interstitial O atom close to the interface between SiO2 and 4H-SiC(1-100), 0.1 Å from interface 2 on the a-SiO2 side, q = +2: 1 C + 2 Si neighbours, q = -2: 2 Si neighbours by HISS (remark: one site in one model; the same calculation in HSE06 missed its lab check) -> transition level above valence band of 4H-SiC (+2/+1) 0.39 eV, transition level above valence band of 4H-SiC (+1/0) 1.33 eV
C_Si near the 4H-SiC(0001)/Al2O3 interface, 1.0 Å into 4H-SiC from interface 1, the Si face (0001) against Al2O3, site bonded to 3 C + 1 O by HISS (remark: one site in one model; includes a wider rearrangement of the stack; the same calculation in HSE06 missed its lab check) -> transition level above valence band of 4H-SiC (+2/0) 0.22 eV